Computed values

| crystal | case | functional | remark | result |
|---|---|---|---|---|
| CH3CH(CH3)OH adsorbed on Ir(111) precovered with 1.9 (Cp) per nm² | 1.61 nm² cell | rev-vdW-DF2 | the layer has a lower arrangement that the search missed | longest carbon-carbon bond length in the adsorbate 1.52 angstrom; C–O bond length in the adsorbate 1.46 angstrom |
| Rh(hfac)(CO)2 adsorbed on Rh(111) precovered with 7.6 H per nm² | 1.57 nm² cell, hfac: hexafluoroacetylacetonate | rev-vdW-DF2 | - | longest carbon-carbon bond length in the adsorbate 1.55 angstrom; longest C–F bond in the adsorbed species 1.36 angstrom |
| Hf(N(CH3)2)(NH2)Cp adsorbed on Hf/N-terminated HfN(100) | - | rev-vdW-DF2 | - | longest carbon-carbon bond length in the adsorbate 1.43 angstrom |
| (CH3)3CNH2(ads) on Ru(0001) at a preadsorbed TMM coverage of 2.9 nm⁻² | 1.02 nm² cell, tmm: trimethylenemethane | rev-vdW-DF2 | - | longest carbon-carbon bond length in the adsorbate 1.54 angstrom; C–N bond length in the adsorbate 1.48 angstrom |